Computed values

## monoclinic La3YFe4O12 (space group Pm, No. 6)
r²SCAN+U results
DOS effective mass m_d* of the conduction band: 10 m0
effective conduction band density of states (300 K): 8.5e+20 cm^-3
ΔE to next CB (same spin): 0.01 eV
hole effective mass m_p*: 1.5 m0
m*_DOS,h: 1.8 m0
300 K effective density of valence-band states N_V: 6e+19 cm^-3

## triclinic C16H18Br2N2NiO2S4 (space group P-1, No. 2)
r²SCAN+rVV10 results
DOS effective mass m_d* of the conduction band: 6.1 m0
effective conduction band density of states (300 K): 3.8e+20 cm^-3
ΔE to next CB (same spin): 0.01 eV
energy separation to the opposite-spin conduction band minimum: 0.01 eV
hole effective mass m_p*: 12 m0
m*_DOS,h: 5.1 m0